Simulation summary

4H-carborundum (P6_3mc), Mg–Mg defect pair (Mg_Si–Mg_Si), 4H polytype, charge -1, spin 3/2, on the hexagonal site of Si and the quasi-cubic site of Si, about C1 symmetry, nucleus: C with 3 Si at 1.82 to 1.84 Å and 1 Mg at 2.10 Å, 3.21 Å from the atom with the most spin by HSE06 → smallest-magnitude principal value of the ¹³C hyperfine tensor 3.00 MHz, ¹³C hyperfine principal value A_2 (intermediate in magnitude) 4.02 MHz, principal ¹³C hyperfine coupling constant of largest magnitude 20.9 MHz, core-polarization contribution to the ¹³C isotropic hyperfine coupling constant -7.09 MHz
columbium carbide (Fm-3m), V_C–F complex, F adjacent to 6 Nb and 12 C, including the cost of creating the C vacancy, relative to gas-phase F2 and pure carbon by r²SCAN (remark: not checked against measurements; the defect's cell may have distorted, which slightly raises its energy) → dissolution energy neglecting zero-point vibrations -2.67 eV, ZPE-corrected solution energy -2.66 eV
substitutional tantalum on an ruthenium site in a-Ru50Ta50, site average by RPBE on r²SCAN geometries (remark: not checked against measurements; a learned potential made the glass; only 1 site gave a value; sites were chosen for an easy hop of the host's atom) → vacancy binding energy, E_b, with a neighbouring Ru vacancy (positive if attractive) -0.06 eV
a-In–Ga–Zn–O with cation ratio In:Ga:Zn = 5:1:6, O atom (bonded to 2 In and 1 Ga; 3.45 Å from the defect) at interstitial H (charge -1; as a hydroxyl; nearest metals Zn at 2.6 Å, In at 2.7 Å, Ga at 2.8 Å, Zn at 2.8 Å and In at 2.8 Å) by LAK on r²SCAN geometries (remark: such values missed their lab check; a learned potential made the glass; it may ionize in a larger cell; metals trap two of the electrons, and in HSE06 such forms are almost never as stable as charge +1) → C_Q (e²qQ/h) of ¹⁷O 6.14 MHz
hydroxylated α-cristobalite SiO2(101) (single silanols, 4.9 OH/nm²), band of the Si-O stretch of O bonded to Hf and Si (one mode per cell) at the reacting site after the step O-H* + Hf(MeCp)2Me(OMe) → O-Hf(MeCp)2Me* + MeOH, 1.6 nm² supercell by r²SCAN+rVV10 (remark: the product may have lower forms) → mean internuclear distance r of the bonds taking part in the stretch 1.598 Å, k_∥ (Cartesian, interatomic, along the bond) 28.2 eV/Å², proportion of the band due to the named motion 74 %
ZrO2:Zn,Mo (6.25 and 6.25 cat%, respectively) in the monoclinic P21/c phase, relaxed lattice parameters and positions (zero stress), one Zr28Zn2Mo2O64 SQS, no configurational averaging by HSE06 (remark: not checked against measurements) → min(a_pc, b_pc, c_pc) 5.132 Å, middle pseudocubic lattice parameter 5.172 Å, longest pseudocubic axis 5.321 Å
fluorinated α-Al2O3(0001), with 10.2 F per nm², ligand transfer F* + TiCl4 → Cl* + TiFCl3, which hands Cl to a top Al atom (originally bonded to 2 O and 2 F; already with 1 Cl in place of as many F), 1.37 nm² cell by HSE06-D3(BJ)//r²SCAN+rVV10 (remark: not checked against measurements; the starting surface has a lower form) → adsorption energy before reaction (negative if bound) -0.92 eV, ΔE_r from isolated reactants to desorbed products 0.90 eV
m-HfO2(-111), bare before treatment, with S on O sites at 6.9 nm⁻², recoil ejection of Hf from the surface, Hf sitting 1.21 Å below the top atom, 5-fold coordinated to substrate S, kicked straight out along the normal, lateral cell area 1.31 nm², 0 K by r²SCAN (remark: on a coarse k-mesh that may miss the band edges) → calculated band gap E_g of the slab prior to recoil 3.04 eV
Ge(100)-(2×1) with coadsorbed SH and H (one pair per dimer, all SH along one edge of the dimer row), band of the symmetric C-H stretch of CH3 bonded to N (6 modes per cell) at the reacting site after the step S-H* + Hf(NMe2)4 → S-Hf(NMe2)3* + HNMe2, 1.3 nm² supercell by GGA-PBEsol (remark: the product may have lower forms) → mean internuclear distance r of the bonds taking part in the stretch 1.111 Å
clean Al(111), O atom (in CO; bonded to C; O-C 1.21 Å) of the adsorbed product of the step Co(C5H5)(CO)* → Co(C5H5)* + CO* (earlier: CoCp(CO)2 dissociates at its bond to CO), 0.91 nm⁻² coverage by r²SCAN ΔSCF on r²SCAN+rVV10 geometries (remark: not checked against measurements; the product may have lower forms) → ΔE_B(O 1s) + Φ(adsorbate-free surface), relative to gaseous (C5H5)Co(CO)2, O bonded to C -4.79 eV, initial-state part of the O 1s shift (relative to O bonded to C in gaseous CoCp(CO)2, after adding the adsorbate-free surface's work function) -1.10 eV, final-state (screening) part of the O 1s shift (relative to O bonded to C in gaseous CoCp(CO)2, after adding the adsorbate-free surface's work function) -3.69 eV
zinc-blende gallium monoarsenide (F-43m), As-site Cl, spin-polarized, total moment 0 μB at charge state +2 and 1 μB at charge state +1 by HSE06 (remark: one charge is never the lowest (negative U); such values missed their lab check) → Franck–Condon shift d_FC in charge state +2, from the geometry of charge state +1 0.51 eV, dimensionless Huang–Rhys coupling constant S for the defect relaxing in charge state +2 from its charge +1 geometry 33, effective vibrational energy ħΩ of the charge +2 state along the +2/+1 configuration coordinate 15 meV, Franck–Condon shift d_FC in charge state +1, from the geometry of charge state +2 0.11 eV, dimensionless Huang–Rhys coupling constant S for the defect relaxing in charge state +1 from its charge +2 geometry 8.5, effective vibrational energy ħΩ of the charge +1 state along the +2/+1 configuration coordinate 12 meV
Si–H bond breaking in the silicon cluster model Si(SiH3)(OH)2–H by the F⁻ anion and NH4⁺ cation in aqueous solution, 3 additional explicit water molecules, 1 M preassociated etchant, associative pathway by r²SCAN-D4/SMD//B3LYP-D4 (remark: this method missed its lab check) → ΔG(separated reactants → reactant complex) at 25 °C 4.5 kJ mol⁻¹, G(TS1) − G(separated reactants) for Si–F formation at 25 °C 31.5 kJ mol⁻¹, G(adduct intermediate) − G(separated reactants) at 25 °C 22.2 kJ mol⁻¹, ΔG‡ of TS2 (Si–H scission with H transfer, 25 °C) measured from the separated reactants 41.5 kJ mol⁻¹, product-complex free energy at 25 °C, referenced to the free reactants -75.2 kJ mol⁻¹